First-principles data

gas-phase reaction HfCp2Cl2 + cyclo[NHSiH2NHSiH2] → Hf(NHSiH2NHSiH2(cyclo[CHCHCHCHCH]))CpCl2, second reactant: a molecular model of a silazane ring of two Si; surface modeled: silicon nitride / ωB97X-D3(BJ) (remark: another of the model's groups binds in the highest saddle, which may lie too low; a structure keeps a stray imaginary mode) / change in zero-point energy on going from the free reactants to the singlet transition state 8.4 kJ mol⁻¹